DFT results

- zincblende ZnTe, Sn_Te, [defect] = 1×10²⁰ cm⁻³, q = -2, ignoring scattering from mobile carriers: PBEsol (partly with r²SCAN force constants) + T-matrix and Boltzmann transport (remark: the same calculation in r2SCAN missed its lab check on dopants that give free carriers; the defect's scattering is probably a little low; the change in the bonds probably reaches beyond the atoms calculated) lattice thermal conductivity κL at room temperature including only the force-constant perturbation of the defect 14.8 W m-1 K-1
- wurtzite ZnO in P63mc, Ag on Zn's site, charge -1, no free-carrier scattering, 1e20 defects/cm³, averaged over directions: HSE06 (partly with r²SCAN force constants) + T-matrix and Boltzmann transport (remark: the same calculation in r2SCAN missed its lab check on dopants that give free carriers; the defect's scattering is probably a little low) lattice thermal conductivity κL at room temperature including only the force-constant perturbation of the defect 32.3 W m-1 K-1
- rutile GeO2 in P4_2/mnm, tetragonal, Al_i, [defect] = 1×10²⁰ cm⁻³, q = +3, ignoring scattering from mobile carriers: PBEsol (partly with r²SCAN force constants) + T-matrix and Boltzmann transport (remark: the same calculation in r2SCAN missed its lab check on dopants that give free carriers; the defect's scattering is probably a little low) κL (⊥ c, 300 K) 21.5 W m-1 K-1, κL ∥ c at room temperature 39.8 W m-1 K-1
- α-Al2O3 in R-3c, Sc on Al's site, charge -1, 1 unpaired electron, no free-carrier scattering, 1e20 defects/cm³, averaged over directions: PBEsol (partly with r²SCAN force constants) + T-matrix and Boltzmann transport (remark: the same calculation in r2SCAN missed its lab check on dopants that give free carriers; leaves out scattering by the defect's spin or reorientation; sensitive to a small gap between the defect's levels) lattice thermal conductivity κL at room temperature in the mass-only approximation for defect scattering 35.1 W m-1 K-1